## Fe4ZrP2 (P42/mnm, no. 136)
PBEsol results
volume: 11.6 Å³/atom